[r²SCAN] RhPtGa4 (space group P4/mmm): length of lattice vector a = 4.167 Å, unit-cell parameter c = 5.885 Å
[r²SCAN] HfTaNb (space group Cm): length of lattice vector a = 8.208 Å, b = 4.734 Å, unit-cell parameter c = 2.973 Å, calculated density = 13.00 g/cm³, mean distance to the closest neighbouring atom = 2.860 Å, mean Hf–neighbor distance (14 nearest neighbors) = 3.107 Å
[r²SCAN] ZrReS4, sheet: length of lattice vector a = 6.778 Å, b = 11.95 Å, z_max − z_min of the atomic positions = 3.235 Å
[HSE] AgAlTe2 (space group I-42d), point defect Ti_Al, 25% Ti-doped: length of lattice vector a = 6.373 Å, unit-cell parameter c = 12.31 Å, average of the 4 shortest interatomic distances from the doping site = 2.697 Å, ΔV/V (per-atom volumes) = 1.383 %
[r²SCAN] HfNb7Al2C6 (space group P3m1), point defect B_C (site 6 of 6), 16.7% B-doped: length of lattice vector a = 3.160 Å, unit-cell parameter c = 24.48 Å, average of the 6 shortest interatomic distances from the doping site = 2.280 Å, ΔV/V (per-atom volumes) = 0.780 %
[r²SCAN] alpha-Sr2VO4, point defect K_Sr, 1 of 10 replaced: length of lattice vector a = 3.816 Å, unit-cell parameter c = 12.61 Å, average of the 9 shortest interatomic distances from the doping site = 2.732 Å, ΔV/V (per-atom volumes) = 0.369 %
[r²SCAN] cubic SrTiO3 (space group Pm-3m), Au substituting for Ti, 12.5% Au: length of lattice vector a = 3.932 Å, ΔV/V (per-atom volumes) = 1.425 %
[r²SCAN] Pb5S4Se (space group I4/m), point defect I_Se, 1 of 4 replaced: length of lattice vector a = 9.550 Å, unit-cell parameter c = 6.070 Å, average of the 6 shortest interatomic distances from the doping site = 3.269 Å, ΔV/V (per-atom volumes) = 1.547 %